Computed values

- Au4MoTe4 (P1): r²SCAN+rVV10 ΔEf -0.07 eV atom⁻¹
- ZrWSe4 (P1): r²SCAN+rVV10 ΔEf -0.98 eV atom⁻¹
- Ba2YbF6 (Cmce): r²SCAN ΔEf -4.06 eV atom⁻¹
- Al2RuO5 (P-1): r²SCAN ΔEf -2.38 eV atom⁻¹
- Y4N3 (I4/mmm): r²SCAN ΔEf -1.61 eV atom⁻¹
- Sr2Mo2O5 (Cmcm): r²SCAN ΔEf -2.50 eV atom⁻¹
- Cs2MgV8Si16O46 (P1): r²SCAN+U+rVV10 ΔEf -2.86 eV atom⁻¹
- W2CuSn (P3): r²SCAN ΔEf 0.07 eV atom⁻¹
- MgGa2GeO6 (R3): r²SCAN ΔEf -2.19 eV atom⁻¹
- CuMnSbO4 (Imma): r²SCAN+U ΔEf -1.46 eV atom⁻¹
- V4Pd5Cu (P4/m): r²SCAN ΔEf -0.21 eV atom⁻¹
- RuSb (P63/mmc): r²SCAN+rVV10 ΔEf -0.09 eV atom⁻¹
- CoScZrO5 (P-1): r²SCAN+U ΔEf -3.03 eV atom⁻¹
- Al2IrO5 (Pnna): r²SCAN ΔEf -2.23 eV atom⁻¹
- CuRuO5 (P2/m): r²SCAN+rVV10 ΔEf -0.76 eV atom⁻¹
- Bi2TeO6 (Cmce): r²SCAN ΔEf -1.27 eV atom⁻¹
- YCoGaTe5 (P1): r²SCAN+rVV10 ΔEf -0.67 eV atom⁻¹
- InMo2N3 (Cmcm): r²SCAN ΔEf -0.15 eV atom⁻¹
- Ca3SnO4 (P21/m): r²SCAN ΔEf -2.67 eV atom⁻¹
- BaMg2Sn (P4/nmm): r²SCAN ΔEf -0.48 eV atom⁻¹
- Si2Bi2Se (P21/m): r²SCAN+rVV10 ΔEf 0.02 eV atom⁻¹
- Cu4SnTe4 (P-3m1): r²SCAN+rVV10 ΔEf -0.07 eV atom⁻¹
- ZnSnSb2 (P-4m2): r²SCAN+rVV10 ΔEf -0.08 eV atom⁻¹
- Hf2O3(TeO3) (P21/c): r²SCAN+rVV10 ΔEf -2.88 eV atom⁻¹
- AgAuF2 (C2/m): r²SCAN+rVV10 ΔEf -0.91 eV atom⁻¹
- TiTa2AgZnSn2Ge (P4): r²SCAN ΔEf -0.14 eV atom⁻¹
- Ru5B2 (P63/mmc): r²SCAN ΔEf -0.10 eV atom⁻¹
- B3C10N3 (Cm): r²SCAN ΔEf -0.47 eV atom⁻¹
- Ga3P4 (Cm): r²SCAN+rVV10 ΔEf -0.40 eV atom⁻¹
- Ba2CuZrN3 (P21/c): r²SCAN+rVV10 ΔEf -1.08 eV atom⁻¹
- Y2Si (Pnma): r²SCAN ΔEf -0.64 eV atom⁻¹
- PdGa2Se4 (C2/m): r²SCAN+rVV10 ΔEf -0.57 eV atom⁻¹